trigonal TiHf$_{3}$S$_{5}$Se$_{3}$ [P3m1, trigonal] / r²SCAN+rVV10 / lowest optical phonon frequency at Γ (imaginary shown as negative) 12.65 cm-1